Computed values

- MgLaAu₄Zn₂ (R-3m), Mn(Mg) center, sublattice concentration 1/4: SevenNet-l3i5 (machine-learned potential) energy of substitution 1.21 eV
- FeMn₂S₄ (Cm): DFT (PBEsol) (remark: doubtful: the average over energy may be far from the value at the Fermi level itself, and can even change the other way) near-Fermi-level density of states (DOS, window half-width ≈ 0.4 eV) 0.712 states/eV per atom
- CsRbIn₂Br₄ (C2): optPBE-vdW heat of formation -1.50 eV atom⁻¹
- NiCl₂ (P6₃mc), 2D slab, number of layers: 3: TASK magnetic moment 0.67 μB/atom
- AuSb₂S₂ (P2₁/m): DFT-LDA near-Fermi-level density of states (DOS, window half-width ≈ 0.2 eV) 0.201 states/eV per atom
- Ti₃TaRu₄ (P4/mmm), Ta(Ru) (q = 0) center (8-fold site), 32-atom supercell, referenced to the pure elements: r2SCAN meta-GGA formation energy E_f 1.74 eV
- ScIn₂AlN₄ (Pm): DFT (PBEsol) (remark: doubtful) average ε∞ 6.662, static refractive index n(0) averaged over directions 2.581
- CaLa₅S₈ (I-4), Zr(La) center (site 1 of 2), sublattice concentration 1/10: DFT (PBEsol) energy of substitution 2.12 eV
- Mg₂Ni₃B (R-3m), Bᵢ (q = 0) center, simulation box of 24 atoms: mBEEF near-Fermi-level density of states (DOS, window half-width ≈ 0.4 eV) 0.379 states/eV per atom
- TiNb3CN3 (Pm-3m), neutral N vacancy, 32-atom cell, from the pure elements: DFT (PBEsol) formation energy E_f 2.12 eV
- MgHf₂O₅ (Cmcm): DFT (PBEsol) (remark: doubtful) directional harmonic mean hole mass ⟨1/mh*⟩⁻¹ 1.005 m₀
- Ba₂Ag₃GaAl₄ (C222), La(Ba) center, sublattice concentration 1/6: r2SCAN+D3(BJ) near-Fermi-level density of states (DOS, window half-width ≈ 0.4 eV) 0.511 states/eV per atom